Computed values

H on O's site in a stack of amorphous HfO<sub>2</sub> between Ru(0001) electrodes, 1.0 Å from the outermost electrode layer at interface 1, site with 3 Hf + 1 Ru nearest neighbours, areal density 10.5×10¹³ cm⁻² by r2SCAN (remark: one site in one model; the defect moves or rebonds away from this site; only its sign was checked against measurements) -> shift of the electron barrier (positive if the effective work function rises) -0.19 eV
gaseous SiMe3(CF3), name: trimethyl(trifluoromethyl)silane by ωB97M-V without VV10//ωB97X-D3(BJ) -> dipole moment 3.16 D
gas-phase dissociative electron attachment e⁻ + GaMeBr → GaBr + CH3⁻ by ωB97M-V//ωB97X-D3(BJ) (remark: not checked against measurements) -> thermochemical threshold energy at 0 K 0.79 eV
CoH(PF<sub>3</sub>)<sub>3</sub>(ads) → Co(PF<sub>3</sub>)<sub>3</sub>(ads) + H(ads) on Si-terminated CoSi<sub>2</sub>(111) by r²SCAN+rVV10//rev-vdW-DF2 (remark: the same calculation in rev-vdW-DF2 missed its lab check) -> activation barrier from the adsorbed reactant 0.28 eV
the gas-phase reaction HfI4 + H2O → HfI3(OH) + HI by PBE0-D3(BJ) -> magnitude of the transition state's imaginary frequency 580 cm-1, O-H distance in the transition state (breaking bond) 1.432 Å, Hf-I distance in the transition state (breaking bond) 3.263 Å, I-H distance in the transition state (forming bond) 1.745 Å, Hf-O distance in the transition state (forming bond) 1.991 Å
zinc-blende indium(III) phosphide, C<sub>i</sub> by DD-RSH-CAM (remark: a lower state may be missing; this method missed its lab check) -> transition level above valence band (+2/+1) 0.36 eV, transition level below conduction band (+2/+1) 1.09 eV, transition level above valence band (+1/0) 0.91 eV, transition level below conduction band (+1/0) 0.54 eV
amorphous ternary oxide containing gallium and zinc in a mole ratio of 1 to 2, O atom (bonded to 1 Ga and 3 Zn at 1.87 to 2.11 Å), pristine, quenched model 2 by HSE06 on r²SCAN geometries (remark: such values missed their lab check; a learned potential made the glass) -> quadrupole coupling C_Q of ¹⁷O -2.42 MHz
amorphous phase of Ir<sub>65</sub>C<sub>35</sub>, generated by melt quenching by r²SCAN on PBEsol geometries (remark: some light atoms bonded to each other; a learned potential made the glass) -> rough share of the projected density of states at the Fermi level (on Ir) 95 %, rough share of the projected density of states at the Fermi level (on C) 5 %
amorphous In-Ga-Zn-O (In:Ga:Zn = 2:1:3), O atom (bonded to 1 In, 1 Ga and 2 Zn; to 2 In and 2 Zn without the defect; 2.74 Å from the defect) at an O vacancy holding one H (charge +1; as H on metal; the missing O was bonded to 1 In and 2 Zn; nearest metals Zn at 2.0 Å, Zn at 2.2 Å, In at 2.5 Å, Zn at 3.0 Å and In at 3.1 Å) by r2SCAN (remark: not checked against measurements; a learned potential made the glass; without the cell's charged background, about 0.2 eV higher per unit of positive charge; with the core hole its sign may differ) -> initial-state O 1s binding-energy shift (relative to its element's mean in the defect-free film) -0.62 eV, initial-state O 1s binding-energy shift (relative to the same atom without the defect) 0.06 eV
stack of SiO2 on 3C-SiC(001), interface ID: 2 by TASK (remark: one small model of the interface; the same calculation in HSE06 missed its lab check) -> valence band offset (VBM of 3C-SiC less that of amorphous SiO2) 1.92 eV, conduction band offset (CBM of amorphous SiO2 less that of 3C-SiC) 4.58 eV
beta-Si3N4 [P63/m], Ge on N's site, on the N site with 3 Si neighbours at a mean 1.73 Å, net spin 1 μB at charge +2 and 0 μB at charge +1 by r2SCAN (remark: one charge is never the lowest (negative U); one charge would lose its carrier to a band; such barriers missed their lab check, and real ones can be far lower) -> classical capture barrier from the configuration-coordinate curves (hole capture at charge +1) 0.29 eV
low-density amorphous InGaZnO<sub>4</sub> (5.53 g/cm³), O atom (bonded to 1 Ga and 3 Zn; 3.04 Å from the defect) at interstitial H (charge +1; as a hydroxyl; nearest metals Zn at 2.4 Å, Zn at 2.5 Å, Zn at 2.7 Å, In at 3.1 Å and Ga at 3.4 Å) by r2SCAN (remark: not checked against measurements; a learned potential made the glass; includes a lasting rearrangement of the glass; without the cell's charged background, about 0.2 eV higher per unit of positive charge; with the core hole its sign may differ) -> initial-state O 1s binding-energy shift (relative to its element's mean in the defect-free film) 0.21 eV, initial-state O 1s binding-energy shift (relative to the same atom without the defect) -0.28 eV
gaseous MnI(CO)2⁺, sextet, cation of: dicarbonyliodomanganese by ωB97X-D3(BJ) -> zero-point energy 0.404 eV, lowest harmonic wavenumber 25 cm-1, highest harmonic wavenumber 2350 cm-1
purple gold [Fm-3m], (110) surface, fluorite-type structure, 17.0 Å slab, relaxed in the 1×1 cell, cut between atomic planes 2.12 Å apart, with Au and Al outermost on both sides, for the outermost Al atom by r2SCAN -> outward displacement from the bulk site -0.01 Å, lateral displacement from the bulk site 0.01 Å, Bader charge 1.33 e, shortest Al-Au distance 2.596 Å
rutile SnO2 [P42/mnm], F on O's site next to N on O's site, in its lowest form at each charge by r2SCAN (remark: not checked against measurements) -> transition level above valence band (+1/0) 1.08 eV, pressure coefficient of the transition level's height above the valence band (+1/0) 0 meV/GPa, pressure coefficient of the transition level's depth below the conduction band (+1/0) 53 meV/GPa
slab model of the orthorhombic Pca21 HfO<sub>2</sub> (001) surface (free-standing, 6 cation layers), polar axis c, with 1 × (O²⁻ added on the positive face and O²⁻ taken off on the negative face) per 26 Å² cell, faces named by its polarization as cut by r²SCAN+rVV10 (remark: not checked against measurements; the film left that phase as it relaxed, and what it became depends on the search) -> mean cation Bader charge in cation layer 1 (counted from the polarization's positive face) 2.59 e, mean cation Bader charge in cation layer 2 (counted from the polarization's positive face) 2.65 e, mean cation Bader charge in cation layer 3 (counted from the polarization's positive face) 2.65 e, mean cation Bader charge in cation layer 4 (counted from the polarization's positive face) 2.65 e, mean cation Bader charge in cation layer 5 (counted from the polarization's positive face) 2.65 e, mean cation Bader charge in cation layer 6 (counted from the polarization's positive face) 2.59 e